DFT results

With r2SCAN+rVV10, we obtain for TlK2Cs3Br6 (space group C2/m, No. 12) an electron mass (along b) of 0.41 m_e, an electron mass (along c) of 0.66 m_e and an electron mass (normal to the bc plane) of 17 m_e.
With r2SCAN+U, we obtain for MoGa2MnO8 (space group Cmmm, No. 65) an electron mass (along c) of 0.51 m_e, an electron mass (along a) of 0.74 m_e and an electron mass (along b) of 2.5 m_e.
With r²SCAN, we obtain for M-niobium pentoxide an electron mass (in the ab plane) of 0.79 m_e and an electron mass (along c) of 0.36 m_e. As measured, Nb2O5 (phase not stated) has an electron mass of 3 m_e (density-of-states). As measured, Nb2O5 (α) has an electron mass of 4 m_e (oxygen-deficient, n-type, Seebeck effect).
Calculations on ZnYTlS3 (space group Cmcm, No. 63) with r²SCAN yield an electron mass (along a) of 0.58 m_e, an electron mass (along b) of 1.0 m_e and an electron mass (along c) of 1.1 m_e.
Calculations on Zn4AsPI2 (space group I-4, No. 82) with r2SCAN+rVV10 yield an electron mass (in the ab plane) of 0.16 m_e and an electron mass (along c) of 0.18 m_e.
With r2SCAN+rVV10, we obtain for CsTlSe2H2 (space group I4/m, No. 87) an electron mass (in the ab plane) of 0.30 m_e and an electron mass (along c) of 0.29 m_e.
With r²SCAN, we obtain for Mo2YRbO8 (space group P-3m1, No. 164) an electron mass (in the ab plane) of 1.2 m_e and an electron mass (along c) of 6.5 m_e.
With r²SCAN, we obtain for SnGa2O4 (space group Ama2, No. 40) an electron mass (along c) of 0.88 m_e, an electron mass (along b) of 0.90 m_e and an electron mass (along a) of 1.1 m_e.
With r2SCAN+U, we obtain for Mn2(SO4)3 (space group R-3) an electron mass (in the ab plane) of 24 m_e and an electron mass (along c) of 20 m_e.
Calculations on KTlCrO4 (space group Cmcm) with r²SCAN yield an electron mass (along a) of 0.61 m_e, an electron mass (along b) of 1.7 m_e and an electron mass (along c) of 1.8 m_e.
With r²SCAN, we obtain for Eu2MgH6 (space group P-3m1) an electron mass (in the ab plane) of 0.49 m_e and an electron mass (along c) of 0.65 m_e.
Calculations on BeTlNaF4 (space group P2_1/m, No. 11) with r2SCAN+rVV10 yield an electron mass (along b) of 0.57 m_e, an electron mass (along a) of 0.96 m_e and an electron mass (normal to the ab plane) of 31 m_e.
Calculations on Sc3Na2Cl8 (space group Cm, No. 8) with r²SCAN yield an electron mass (at 2° from c) of 4.5 m_e, an electron mass (along b) of 18 m_e and an electron mass (at 2° from the normal to the bc plane) of 25 m_e.
With r2SCAN+rVV10, we obtain for C7H14NNaO9P2 (space group P-1) an electron mass (along b) of 5.6 m_e.
With r²SCAN, we obtain for VCuAgO4 (space group I-4, No. 82) an electron mass (in the ab plane) of 2.8 m_e and an electron mass (along c) of 1.2 m_e.
Calculations on Ru2CeBa3O9 (space group P6_3/mmc, No. 194) with r²SCAN yield an electron mass (in the ab plane) of 5.2 m_e.